Simulation summary

Compound & Space group & System & Theory & Remark & Result \\
\hline
CaMnS2O8 & C2/m & - & r2SCAN0 & - & maximum local spin moment 4.460 μB \\
La2VNiO6 & R-3 & - & HISS & not the ground state & maximum local spin moment 1.753 μB \\
Ba2V3O9 & P21 & +1% biaxial strain in the (001) plane, other dimensions held & r2SCAN & - & maximum local spin moment 0.770 μB; ΔE vs. the undeformed cell 1.246 meV/atom; mean biaxial stress (tension positive) 1.300 GPa \\
CuBi2VO6 & C2/m & on the lattice of CuBi2MnO6 & r2SCAN & - & maximum local spin moment 0.829 μB \\
Rb2MoF4Br2 & I4/mmm & - & r2SCAN & doubtful: two programs disagree under PBEsol & maximum local spin moment 1.201 μB \\
RbNiSbF6 & P3 & - & optPBE-vdW & - & maximum local spin moment 1.668 μB \\
Fr2MoOI5 & I4mm & -3% uniaxial deformation along [110] & r2SCAN & not the ground state & maximum local spin moment 0.462 μB; ΔE vs. the undeformed cell 1.132 meV/atom; σ (uniaxial, tension positive) -0.261 GPa \\
CoCd3O4 & Pmmm & - & r2SCAN & - & maximum local spin moment 2.623 μB \\
BaMnSn & P4/nmm & - & rev-vdW-DF2 & - & maximum local spin moment 3.780 μB \\
CuSnF6 & P-1 & - & PBEsol & - & maximum local spin moment 0.753 μB \\
SrCuO6I & P312 & - & MGGAC & - & maximum local spin moment 0.003 μB \\
LiMn2GaO4 & I-42m & - & BLYP & not the ground state & maximum local spin moment 4.487 μB \\
SrPbFeBiO6 & F-43m & at the lattice parameters of SrPbFeNbO6 & PBEsol+U & - & maximum local spin moment 4.369 μB \\
RuAuF6 & R-3 & - & vdW-DF-C09 & not the ground state & maximum local spin moment 1.784 μB \\
NaMnCl3 & R-3 & +3% biaxial strain parallel to (11-20), zero out-of-plane strain & optB86b-vdW & - & maximum local spin moment 4.450 μB \\
CaVO3 & Cmcm & - & PBEsol+U & - & maximum local spin moment 1.061 μB \\